* Zr$_{2}$PtNiSi$_{4}$ (Pm): PET-OMat-S (machine-learned potential) minimum optical phonon frequency ω$_{min}$ at the Γ point (imaginary modes negative) 88.53 cm⁻¹
* Sn$_{2}$GeSiO$_{8}$ (R3m): DFT (PBE) volume per atom 23.9 Å³ per atom
* CuAu-type PtNi, under 8 GPa pressure: DFT (PBEsol) unit-cell edge length a 2.659 angstrom, unit-cell edge length c 3.502 angstrom, mass per unit volume 17.02 g/cm3, mean nearest-neighbour (NN) spacing 2.569 angstrom, shortest Ni–X distance (X in the first shell) 2.569 angstrom, maximum first-shell Ni–neighbour separation r$_{max}$ 2.659 angstrom
* TaPtS4 (P2/m): PBE+D3(BJ) density of states within about 0.2 eV of the Fermi energy 0.572 states/eV per atom